Simulation summary

Formula	Space group	System	Method	Remark	Result
YZrRe2Os2 (001)	Cmc2_1, no. 36	-	r2SCAN meta-GGA	-	surface energy σ 2.54 J m-2
RhIrSe3	Pna2_1, no. 33	-	r2SCAN meta-GGA	-	formation enthalpy -0.43 eV per atom
ThCo (10-12)	P6_3/mmc, no. 194	NSP calculation	r²SCAN+rVV10	-	surface energy σ 1.67 J m-2
YPd	Pnma, no. 62	-	r2SCAN meta-GGA	-	volume per atom 22.2 Å^3/atom
Sr3Sn2Se5	C2/m, no. 12	-	r²SCAN+rVV10	-	shear modulus 28 GPa; modulus of elasticity in tension 71 GPa
Ba2Ti3NbAs4O2	Cmmm	-	r2SCAN meta-GGA	-	volume per atom 20.5 Å^3/atom
Cs2CdO2	I4/mmm	-	r²SCAN+rVV10	-	crystal density 4.97 g/cc; energy relative to the most stable decomposition products 65 meV atom⁻¹; cohesive energy 2.95 eV per atom
Ba2Ti3TaAs4O2	Pmma, no. 51	-	r2SCAN meta-GGA	-	volume per atom 20.5 Å^3/atom
KNaZn2H2Te2	P2_1/m, no. 11	-	r²SCAN+rVV10	-	volume per atom 24.2 Å^3/atom
MgInAlO4	P4_122, no. 91	-	r2SCAN meta-GGA	-	magnetic moment per atom 0.00 Bohr magnetons per atom
BeGeTeO6	P42nm	-	r²SCAN+rVV10	-	formation enthalpy -1.70 eV per atom
LiSrCaMg2ScN4	P2_1/m, no. 11	-	HSE06 hybrid DFT	-	computed band gap 3.25 eV
Lu2SeS2	R-3m, no. 166	-	rev-vdW-DF2	-	crystal density 6.59 g/cc
AgGaAl2C	R-3m, no. 166	-	r2SCAN meta-GGA	-	magnetic moment per atom 0.00 Bohr magnetons per atom
AuSc15O16(SeO3)8	P1, no. 1	-	HSE06 hybrid DFT	-	computed SOC-corrected band gap 3.79 eV
OsAs2Se	P2_1/c, no. 14	-	HSE06 hybrid DFT	-	computed band gap 0.40 eV
LiCa3ErO5	P2_1, no. 4	-	HSE06 hybrid DFT	4f levels left out	computed E_g^dir 5.71 eV
GdYBi22Cu8O48	C2, no. 5	-	r²SCAN+U	-	volume per atom 14.7 Å^3/atom
rubidium metatitanate (Rb2TiO3)	P-1, no. 2	-	r2SCAN meta-GGA	-	volume per atom 20.2 Å^3/atom
Hf5MnSb3	P6_3/mcm, no. 193	-	r2SCAN meta-GGA	-	crystal density 11.94 g/cc; energy relative to the most stable decomposition products 96 meV atom⁻¹; cohesive energy 5.16 eV per atom; total DOS at the Fermi energy 0.74 per eV per atom
La2CdSe4	I-42d	-	HSE06 hybrid DFT	-	computed band gap 1.97 eV
LiMg2InS4	P4/mmm, no. 123	-	r2SCAN meta-GGA	-	formation enthalpy -1.30 eV per atom
Mg4VO5	R-3m, no. 166	neutral Mg vacancy (Vac_Mg), Mg-rich conditions	r2SCAN meta-GGA	-	formation enthalpy 1.79 eV
CaTi2O5	Cmcm, no. 63	-	HSE06 hybrid DFT	-	computed band gap 4.41 eV
RbW2O4F5	P2/c	(001) surface	HSE06, as a correction to r²SCAN+rVV10	-	HSE06 ionisation potential (IP) 10.24 eV; hybrid-functional (HSE06) electron affinity at the most stable facet 5.78 eV
CsNb3O6	P6_3/mcm, no. 193	-	r2SCAN meta-GGA	-	formation enthalpy -2.60 eV per atom
Sc2Hf4TiTaN10	Cm	-	r2SCAN meta-GGA	-	formation enthalpy -1.84 eV per atom
Ir2Si3S3	R-3, no. 148	-	r2SCAN meta-GGA	-	crystal density 6.88 g/cc; energy relative to the most stable decomposition products 2 meV atom⁻¹; cohesive energy 5.37 eV per atom
Sc3VO	P4/mmm, no. 123	-	r2SCAN meta-GGA	-	volume per atom 17.6 Å^3/atom
CaThGe3O9	R-3, no. 148	-	r²SCAN, harmonic	-	r2SCAN frequency of the lowest optical mode at Γ (negative values denote imaginary frequencies) 69 1/cm; r2SCAN wavenumber of the highest optical mode at Γ excluding the non-analytical term 736 1/cm; lowest cell-doubling phonon frequency (r2SCAN, negative if imaginary) 32 1/cm; max. imag. phonon freq. (r2SCAN, listed as negative, 0 if none) 0 1/cm; r²SCAN maximum phonon frequency ω_max 743 1/cm; average phonon frequency (r2SCAN) 384 1/cm
EuAg7ZnIn7Te12Se4	P1, no. 1	-	r²SCAN+rVV10	the magnetic order is undecided	maximum magnetic moment on an individual atom 6.83 Bohr magnetons; μ_0M 0.08 T; energy of the lowest non-ferromagnetic order relative to the ferromagnetic state 0.0 meV per magnetic atom
BeAlF5	Pnma, no. 62	-	r2SCAN meta-GGA	-	magnetic moment per atom 0.00 Bohr magnetons per atom